Simulation summary

At the RPBE//rev-vdW-DF2 level, the reaction HCOOH* → HCO* + OH* on Ru(10-15) precovered with 1.8 (EtCp) per nm² (1.69 nm² cell) (remark: any barrier to entering the layer is left out) shows an ETS relative to the gas-phase reactant of 0.22 eV.